Task: estimate the transition-state theory on RPBE with r²SCAN+rVV10's prefactor result for a single Pt adatom on Cu(100) with both in-plane lattice constants reduced by 3% (remark: not checked against measurements; the prefactor is assumed, and may be tenfold off).
Answer: rate per path of exchange with a surface atom (25 °C) 0.010 s⁻¹, rate per path of exchange with a surface atom (100 °C) 8.0 s⁻¹, rate per path of exchange with a surface atom (250 °C) 16000 s⁻¹ and rate per path of exchange with a surface atom (400 °C) 1.1e+06 s⁻¹

Q: What does transition-state theory on r²SCAN+rVV10 give for a single Mo adatom on Al(111) with In in a quarter of its top layer (remark: not checked against measurements; the adatom is metastable, as it's lower once it enters or rearranges the surface; functionals disagree on its spin; the added element's arrangement is assumed; the prefactor is assumed, and may be tenfold off)?
A: The rate per path of exchange with a surface atom (25 °C) is 2.6 s⁻¹, the rate per path of exchange with a surface atom (100 °C) is 1000 s⁻¹, the rate per path of exchange with a surface atom (250 °C) is 970000 s⁻¹ and the rate per path of exchange with a surface atom (400 °C) is 4.6e+07 s⁻¹.